{"compound": "pseudowollastonite-type SrGeO3", "space_group": "C2/c", "system": "interstitial C", "method": "the study of a defect (r²SCAN, against HSE06's band edges)", "defect formation energy for a midgap Fermi level, minimized over the allowed atomic chemical potentials [eV]": 3.71, "midgap interstitial formation energy E_form relative to the elemental phase [eV]": 3.71}
{"compound": "monoclinic Cu2GeO3", "space_group": "Cc, no. 9", "system": "point defect Lu_Ge", "method": "the study of a defect (r²SCAN, against HSE06's band edges, with one trapped carrier's self-interaction removed)", "defect formation energy for a midgap Fermi level, minimized over the allowed atomic chemical potentials [eV]": 1.27}
{"compound": "orthorhombic ZrSnO4", "space_group": "Cmmm, no. 65", "system": "point defect N_i", "method": "the study of a defect (r²SCAN, against HSE06's band edges)", "defect formation energy for a midgap Fermi level, minimized over the allowed atomic chemical potentials [eV]": 5.84, "midgap interstitial formation energy E_form relative to the elemental phase [eV]": 4.81}
{"compound": "Mg4TeSe2S", "space_group": "P-4m2", "system": "Ag on Mg's site", "method": "the study of a defect (r²SCAN+rVV10, against HSE06's band edges, with one trapped carrier's self-interaction removed)", "defect formation energy for a midgap Fermi level, minimized over the allowed atomic chemical potentials [eV]": 0.68}
{"compound": "bixbyite In2O3", "space_group": "Ia-3", "system": "interstitial Cl", "method": "the study of a defect (r²SCAN, against HSE06's band edges)", "defect formation energy for a midgap Fermi level, minimized over the allowed atomic chemical potentials [eV]": 4.62, "Cl_i formation energy (EF at midgap, elemental Cl reference) [eV]": 3.42}
{"compound": "cassiterite (stannic oxide)", "system": "point defect Co_Sn", "method": "the study of a defect (r²SCAN, against HSE06's band edges)", "defect formation energy for a midgap Fermi level, minimized over the allowed atomic chemical potentials [eV]": 1.84}
{"compound": "KSi2P3", "space_group": "C2/c", "system": "Zn on Si's site", "method": "the study of a defect (r²SCAN, against HSE06's band edges)", "defect formation energy for a midgap Fermi level, minimized over the allowed atomic chemical potentials [eV]": 1.30}
{"compound": "Cu2ZnGeTe3S", "space_group": "Cm", "system": "interstitial Co", "method": "the study of a defect (r²SCAN+rVV10, against HSE06's band edges)", "defect formation energy for a midgap Fermi level, minimized over the allowed atomic chemical potentials [eV]": 1.63, "midgap interstitial formation energy E_form relative to the elemental phase [eV]": 1.17}